First-principles data

DFT-r2SCAN predicts that inverse Heusler Fe₂CoGe has a DOS near E_F (about ±0.2 eV) of 0.667 states/eV per atom, a Fermi velocity averaged over the Fermi surface of 3.622 10⁵ m/s, a spin polarization ratio near the Fermi energy of -38.80 % and a maximum atom-resolved spin moment of 2.807 μB.
DFT-PBEsol gives hexagonal NbS (P6̄m2, hexagonal) (+2% (101̄0) biaxial strain, out-of-plane dimension fixed) a DOS near E_F (about ±0.2 eV) of 0.637 states/eV per atom, a Fermi velocity averaged over the Fermi surface of 5.630 10⁵ m/s, a ΔE vs. the undeformed cell of 17.50 meV per atom and an average in-plane stress (tensile positive) of 8.877 GPa.
rVV10 gives C20H16Br2 (P-1) (at 1.5 GPa) a hole effective mass m_h* harmonically averaged over directions of 2.834 m₀.
GW (G0W0@r2SCAN) gives rhombohedral Pb₇SSe₅Te (R3m, rhombohedral) a calculated band gap E_g of 0.73 eV.
DFT-PBEsol predicts that rhombohedral WTeO₆ (R3̄, rhombohedral) has a median optical transition energy of 4.750 eV.
DFT-HSE06 gives tetragonal La₃Mg₄Lu (P4/mmm, tetragonal) a DOS near E_F (about ±0.2 eV) of 0.927 states/eV per atom.
DFT-r2SCAN gives orthorhombic Mo₂Ag₃Co₃ (Amm2, orthorhombic) a DOS near E_F (about ±0.2 eV) of 0.642 states/eV per atom, a spin polarization ratio near the Fermi energy of 26.97 % and a maximum atom-resolved spin moment of 1.580 μB.
r2SCAN+D3(BJ) gives monoclinic LiTlBr₂Cl₂ (Cm, monoclinic) (remark: doubtful) a hole effective mass m_h* harmonically averaged over directions of 1.215 m₀.
DFT-PBEsol predicts that trigonal Pd₄CuIn₅ (P3m1, trigonal) (+1% biaxial strain parallel to (0001)) has a V/N of 18.3 Å³ per atom.
PBEsol+D3(BJ) predicts that rhombohedral KLi₂LaCl₆ (R3, rhombohedral) has a calculated band gap E_g of 4.50 eV.
DFT-r2SCAN predicts that monoclinic HfTi₂N₃ (C2/m, monoclinic) (+0.5% biaxial strain parallel to (010)) has a longest Ti bond length in the first coordination shell of 2.296 Å and a (010) out-of-plane strain of -0.216 %.
PET-OMat-S (machine-learned potential) gives rhombohedral Li₂HCl (R3̄m, rhombohedral) (+2% biaxial strain parallel to (0001)) a ΔE vs. the undeformed cell of 2.526 meV per atom and an average in-plane stress (tensile positive) of 1.528 GPa.
DFT-r2SCAN gives hexagonal Mo₂CrN (P6₃/mmc, hexagonal) a net spin moment of 0.66 μB per atom.
DFT-PBEsol gives orthorhombic InAl₂As₃ (Imm2, orthorhombic) (uniaxially strained by +2% along [001]) a V/N of 24.7 Å³ per atom.
r2SCAN+D3(BJ)-ATM gives tetragonal Sr₂HfTiO₆ (P4/mmm, tetragonal) (7.5 GPa) a V/N of 12.4 Å³ per atom.
HSE12 predicts that Mn3Sn2 (Pnma) (-1.5% biaxial strain in the (001) plane) has a net spin moment of 2.54 μB per atom.
DFT-HSE06 predicts that tetragonal Hf₃GeO₈ (I4̄2m, tetragonal) has a V/N of 10.8 Å³ per atom.
DFT-r2SCAN predicts that tetragonal Ni₇Al (I4/mmm, tetragonal) has a calculated band gap E_g of 0.00 eV.
DFT-PBEsol predicts that trigonal In₅AlP₃Sb₃ (P3m1, trigonal) has an elastic stiffness constant C44 of 22.14 GPa, a ν_H of 0.299, a H_V (empirical estimate) of 3.748 GPa, a v_L (polycrystal) of 4.138 km s⁻¹, a transverse sound velocity v_t of the polycrystalline aggregate of 2.214 km s⁻¹ and a θ_D from the mean sound velocity of 239.8 K.
TM gives Rh3PtAl4 (R-3m) a DOS near E_F (about ±0.2 eV) of 0.658 states/eV per atom.
PBE0 predicts that tetragonal CuReO₄ (I4₁cd, tetragonal) has an elastic stiffness constant C33 of 55.57 GPa, an elastic stiffness constant C44 of 12.04 GPa, a ν_H of 0.362, a v_L (polycrystal) of 2.986 km s⁻¹, a transverse sound velocity v_t of the polycrystalline aggregate of 1.389 km s⁻¹ and a θ_D from the mean sound velocity of 185.0 K.
MACE-MPA-0 (machine-learned potential) gives orthorhombic HfGe₂SiO₈ (Pmmn, orthorhombic) a V/N of 10.0 Å³ per atom.
DFT-r2SCAN predicts that Zr2CoNiSi2 (C2/m) (+0.75% uniaxial strain along [100]) has a longest Co bond length in the first coordination shell of 2.544 Å and a mean strain normal to the load axis of -0.156 %.
WC gives tetragonal CaC₂ (I4/mmm, tetragonal) (-3.6% biaxial strain parallel to (110)) a calculated band gap E_g of 0.90 eV.